DFT results

ZrTi3C2 (Pm); PET-OMat-S (machine-learned potential); heat of formation: -0.64 eV per atom
Au2CaF8 (No. 12); rVV10; heat of formation: -1.95 eV per atom
Zn4Mg3Te7 (No. 160); r2SCAN+D3(BJ) (remark: doubtful: it includes the strain energy of another functional's geometry); heat of formation: -0.73 eV per atom
AuSr2Si (No. 38); PBEsol; heat of formation: -0.56 eV per atom
AgLuLi (No. 189); PBEsol; heat of formation: -0.16 eV per atom
Ca3NF3 (No. 11); HSE06; heat of formation: -2.91 eV per atom
Ca3PbF8 (Pm-3m); rSCAN (remark: doubtful: it includes the strain energy of another functional's geometry); heat of formation: -3.84 eV per atom
InAu2 (No. 140); PBEsol; heat of formation: -0.13 eV per atom
NbRuNiAl (P4mm); MACE-MPA-0 (machine-learned potential); heat of formation: -0.44 eV per atom
InCo2Cr Heusler alloy; PBEsol; heat of formation: 0.20 eV per atom
Ba2TaNbO7 (Cm); MACE-MPA-0+D3(BJ) (machine-learned potential); heat of formation: -3.03 eV per atom
Zr2Co2Au (Immm); PBEsol; heat of formation: -0.42 eV per atom
InPd5Sb (No. 123); PBEsol; heat of formation: -0.48 eV per atom
GaZn3Pd3Ba3Si2 (No. 8); PET-OMAD-S (machine-learned potential); heat of formation: -0.50 eV per atom
NaPd2 (Fd-3m); PET-MAD-S 1.6 (machine-learned potential); heat of formation: -0.17 eV per atom
GaPd2AgSr (No. 119); r²SCAN; heat of formation: -0.47 eV per atom